Computed values

[DD-r2SCAN] C in Fd-3m, As on C's site next to interstitial H, in its lowest form at each charge (remark: the pair may not be bound): lowest principal value of the elastic dipole (positive if it expands the crystal) (charge +1, Fermi level at the valence band top) = 34.8 eV, middle principal value of the elastic dipole (positive if it expands the crystal) (charge +1, Fermi level at the valence band top) = 37.2 eV, highest principal value of the elastic dipole (positive if it expands the crystal) (charge +1, Fermi level at the valence band top) = 67.5 eV
[HSE06 hybrid DFT] Si, native Si interstitial next to an As substitutional, lowest formation energy configuration for each q: lowest principal value of the elastic dipole (positive if it expands the crystal) (charge +1, Fermi level at the valence band top) = 5.7 eV, middle principal value of the elastic dipole (positive if it expands the crystal) (charge +1, Fermi level at the valence band top) = 7.8 eV, highest principal value of the elastic dipole (positive if it expands the crystal) (charge +1, Fermi level at the valence band top) = 17.7 eV
[DD-r2SCAN] zircon-type HfSiO4, Si antisite on the Hf site, lowest formation energy configuration for each q (remark: the supercell may bias an open shell's anisotropy; not checked against measurements): lowest principal value of the elastic dipole (positive if it expands the crystal) (charge -1, Fermi level at the valence band top) = -0.5 eV, middle principal value of the elastic dipole (positive if it expands the crystal) (charge -1, Fermi level at the valence band top) = 4.5 eV, highest principal value of the elastic dipole (positive if it expands the crystal) (charge -1, Fermi level at the valence band top) = 8.9 eV
[HSE06 hybrid DFT] zinc-blende SiGe in F-43m, B on Si's site next to interstitial O, an ordered alloy, in its lowest form at each charge (remark: not checked against measurements): lowest principal value of the elastic dipole (positive if it expands the crystal) (charge -1, Fermi level at the valence band top) = -7.3 eV, middle principal value of the elastic dipole (positive if it expands the crystal) (charge -1, Fermi level at the valence band top) = -7.1 eV, highest principal value of the elastic dipole (positive if it expands the crystal) (charge -1, Fermi level at the valence band top) = 7.0 eV
[r2SCAN meta-GGA] m-HfO2, Li interstitial next to a Hf vacancy defect, lowest formation energy configuration for each q (remark: not checked against measurements): lowest principal value of the elastic dipole (positive if it expands the crystal) (charge -1, Fermi level at the valence band top) = -5.9 eV, middle principal value of the elastic dipole (positive if it expands the crystal) (charge -1, Fermi level at the valence band top) = 1.0 eV, highest principal value of the elastic dipole (positive if it expands the crystal) (charge -1, Fermi level at the valence band top) = 10.2 eV
[HSE06 hybrid DFT] beta-Si3N4 in P6_3/m, #176, Cr interstitial, at the global minimum of its migration energy profile (remark: the supercell may bias an open shell's anisotropy; not checked against measurements): lowest principal value of the elastic dipole (positive if it expands the crystal) (charge +1, Fermi level at the valence band top) = 1.8 eV, middle principal value of the elastic dipole (positive if it expands the crystal) (charge +1, Fermi level at the valence band top) = 6.6 eV, highest principal value of the elastic dipole (positive if it expands the crystal) (charge +1, Fermi level at the valence band top) = 6.6 eV
[HSEsol] rutile SnO2 in P42/mnm, Al on Sn's site next to a vacancy of O, in its lowest form at each charge (remark: not checked against measurements): lowest principal value of the elastic dipole (positive if it expands the crystal) (charge +1, Fermi level at the valence band top) = -20.8 eV, middle principal value of the elastic dipole (positive if it expands the crystal) (charge +1, Fermi level at the valence band top) = -8.9 eV, highest principal value of the elastic dipole (positive if it expands the crystal) (charge +1, Fermi level at the valence band top) = 3.8 eV
[r2SCAN meta-GGA] wurtzite BeO in P6_3mc, #186, O vacancy defect, lowest formation energy configuration for each q (remark: not checked against measurements): lowest principal value of the elastic dipole (positive if it expands the crystal) (charge 0) = -2.9 eV, middle principal value of the elastic dipole (positive if it expands the crystal) (charge 0) = -2.4 eV, highest principal value of the elastic dipole (positive if it expands the crystal) (charge 0) = -2.4 eV
[DD-r2SCAN] Ga1 N1, Sr replacing Ga, lowest formation energy configuration for each q (remark: not checked against measurements): lowest principal value of the elastic dipole (positive if it expands the crystal) (charge 0) = 17.4 eV, middle principal value of the elastic dipole (positive if it expands the crystal) (charge 0) = 20.4 eV, highest principal value of the elastic dipole (positive if it expands the crystal) (charge 0) = 22.5 eV
[GGA-PBEsol] C54-TiSi2, Ga replacing Ti (remark: not checked against measurements): lowest principal value of the elastic dipole (positive if it expands the crystal) = -0.5 eV, middle principal value of the elastic dipole (positive if it expands the crystal) = 2.7 eV, highest principal value of the elastic dipole (positive if it expands the crystal) = 7.2 eV
[r2SCAN meta-GGA] alpha-quartz SiO2 in P3221, N on O's site next to a vacancy of O, in its lowest form at each charge (remark: not checked against measurements): lowest principal value of the elastic dipole (positive if it expands the crystal) (charge -1, Fermi level at the valence band top) = -5.4 eV, middle principal value of the elastic dipole (positive if it expands the crystal) (charge -1, Fermi level at the valence band top) = 0.7 eV, highest principal value of the elastic dipole (positive if it expands the crystal) (charge -1, Fermi level at the valence band top) = 3.3 eV
[GGA-PBEsol] Nb in Im-3m, interstitial C, in the lowest form on its migration path (remark: this method missed its lab check): lowest principal value of the elastic dipole (positive if it expands the crystal) = 7.5 eV, middle principal value of the elastic dipole (positive if it expands the crystal) = 7.5 eV, highest principal value of the elastic dipole (positive if it expands the crystal) = 15.7 eV
[DD-r2SCAN] corundum (Al2O3), Ir replacing Al, lowest formation energy configuration for each q (remark: the supercell may bias an open shell's anisotropy; not checked against measurements): lowest principal value of the elastic dipole (positive if it expands the crystal) (charge +1, Fermi level at the valence band top) = 8.8 eV, middle principal value of the elastic dipole (positive if it expands the crystal) (charge +1, Fermi level at the valence band top) = 8.8 eV, highest principal value of the elastic dipole (positive if it expands the crystal) (charge +1, Fermi level at the valence band top) = 16.2 eV
[DD-r2SCAN] 3C-SiC in F-43m, vacancy of C next to interstitial H, in its lowest form at each charge (remark: not checked against measurements): lowest principal value of the elastic dipole (positive if it expands the crystal) (charge 0) = -12.0 eV, middle principal value of the elastic dipole (positive if it expands the crystal) (charge 0) = 7.4 eV, highest principal value of the elastic dipole (positive if it expands the crystal) (charge 0) = 10.8 eV
[HSE06 hybrid DFT] Al1 N1, Ni interstitial, at the global minimum of its migration energy profile (remark: the supercell may bias an open shell's anisotropy; not checked against measurements): lowest principal value of the elastic dipole (positive if it expands the crystal) (charge +2, Fermi level at the valence band top) = 6.0 eV, middle principal value of the elastic dipole (positive if it expands the crystal) (charge +2, Fermi level at the valence band top) = 6.0 eV, highest principal value of the elastic dipole (positive if it expands the crystal) (charge +2, Fermi level at the valence band top) = 17.6 eV
[DD-r2SCAN] Ge, P substitutional next to a N substitutional, lowest formation energy configuration for each q: lowest principal value of the elastic dipole (positive if it expands the crystal) (charge 0) = -17.9 eV, middle principal value of the elastic dipole (positive if it expands the crystal) (charge 0) = -17.9 eV, highest principal value of the elastic dipole (positive if it expands the crystal) (charge 0) = 4.9 eV
[r2SCAN meta-GGA] monoclinic Ga2O3, Ga vacancy defect next to Si replacing Ga, at the global minimum of its migration energy profile (remark: depends on the cell's size; a rival form or path lies close; not checked against measurements): lowest principal value of the elastic dipole (positive if it expands the crystal) (charge -2, Fermi level at the valence band top) = -20.9 eV, middle principal value of the elastic dipole (positive if it expands the crystal) (charge -2, Fermi level at the valence band top) = -0.7 eV, highest principal value of the elastic dipole (positive if it expands the crystal) (charge -2, Fermi level at the valence band top) = 2.6 eV
[HSE06 hybrid DFT] monoclinic ZrO2, F interstitial, lowest formation energy configuration for each q (remark: not checked against measurements): lowest principal value of the elastic dipole (positive if it expands the crystal) (charge -1, Fermi level at the valence band top) = 1.0 eV, middle principal value of the elastic dipole (positive if it expands the crystal) (charge -1, Fermi level at the valence band top) = 2.4 eV, highest principal value of the elastic dipole (positive if it expands the crystal) (charge -1, Fermi level at the valence band top) = 5.3 eV
[r2SCAN meta-GGA] theta-CuAl2, Sb replacing Cu (remark: not checked against measurements): lowest principal value of the elastic dipole (positive if it expands the crystal) = 12.5 eV, middle principal value of the elastic dipole (positive if it expands the crystal) = 12.5 eV, highest principal value of the elastic dipole (positive if it expands the crystal) = 21.1 eV
[DD-r2SCAN] O1 Zn1, N replacing O next to N replacing O, lowest formation energy configuration for each q (remark: not checked against measurements): lowest principal value of the elastic dipole (positive if it expands the crystal) (charge -1, Fermi level at the valence band top) = -1.9 eV, middle principal value of the elastic dipole (positive if it expands the crystal) (charge -1, Fermi level at the valence band top) = 1.8 eV, highest principal value of the elastic dipole (positive if it expands the crystal) (charge -1, Fermi level at the valence band top) = 2.9 eV
[RPBE] Rh in Fm-3m, Nb on Rh's site next to a vacancy of Rh, in the lowest form on its migration path (remark: a rival form or path lies close; the same calculation in PBEsol missed its lab check): lowest principal value of the elastic dipole (positive if it expands the crystal) = -4.0 eV, middle principal value of the elastic dipole (positive if it expands the crystal) = -1.9 eV, highest principal value of the elastic dipole (positive if it expands the crystal) = -1.8 eV
[r2SCAN meta-GGA] InGaZnO4 in P2/m, interstitial Br, with its cations ordered, in the lowest form on its migration path (remark: a rival form or path lies close; not checked against measurements): lowest principal value of the elastic dipole (positive if it expands the crystal) (charge +1, Fermi level at the valence band top) = 21.2 eV, middle principal value of the elastic dipole (positive if it expands the crystal) (charge +1, Fermi level at the valence band top) = 28.8 eV, highest principal value of the elastic dipole (positive if it expands the crystal) (charge +1, Fermi level at the valence band top) = 38.0 eV
[DD-r2SCAN] As1 Ga1, Ga vacancy defect next to O replacing As, lowest formation energy configuration for each q: lowest principal value of the elastic dipole (positive if it expands the crystal) (charge 0) = -18.6 eV, middle principal value of the elastic dipole (positive if it expands the crystal) (charge 0) = -18.6 eV, highest principal value of the elastic dipole (positive if it expands the crystal) (charge 0) = -2.1 eV
[r2SCAN meta-GGA] zinc-blende AlAs in F-43m, vacancy of Al next to a vacancy of As, in its lowest form at each charge (remark: not checked against measurements): lowest principal value of the elastic dipole (positive if it expands the crystal) (charge +1, Fermi level at the valence band top) = -1.3 eV, middle principal value of the elastic dipole (positive if it expands the crystal) (charge +1, Fermi level at the valence band top) = 0.8 eV, highest principal value of the elastic dipole (positive if it expands the crystal) (charge +1, Fermi level at the valence band top) = 4.6 eV